DFT results

Compound & Space group & Theory & Remark & Energy of mixing from Cs2AgTlF6 and Cs2AgTlCl6 in the Fm-3m structure [meV/atom] \\
\hline
Cs₂AgTlCl₄F₂ & #139 & GAM & doubtful: the cell and its end members may not have kept one structure & 18.61 \\
Cs₂AgTlCl₅F & #107 & r²SCAN+SOC & doubtful: the cell and its end members may not have kept one structure & 17.79 \\